Formula  Symmetry  Case  Functional  Remark  Result  experiment
Pd2Tl3  #164  -  optB88-vdW  -  formation energy per atom -0.10 eV per atom  -
SbNbO4  #36  -  SG4  -  theoretical energy band gap 2.09 eV  SbNbO4 (Pna21): band gap = 3.1 eV (powder)
Ba2ZnSeO6  #225  +1.2% biaxial strain parallel to (001)  r²SCAN  without LO-TO splitting  ω_max(Γ) 637 cm-1  -
BaNiO3  #186  -3% [11-20] uniaxial strain  PBEsol  -  ⟨ε_⊥⟩ 0.612 %  -